Computed values

| crystal | method | remark | net atomic charge of O from Bader analysis, charge state -2 [e] |
|---|---|---|---|
| Hf on Mo's site beside O on S's site in free-standing monolayer 2H-MoS2 | HSE06 | such sites, shapes and spins missed their lab check | -1.16 |